| Formula | Space group | Case | Theory | Electronic density of states near the Fermi level (within about 0.2 eV) [states/eV per atom] |
|---|---|---|---|---|
| Ga3AlN3As | P3m1 | +3.6% shear strain between [1-100] and [11-20] | optB88-vdW | 0.121 |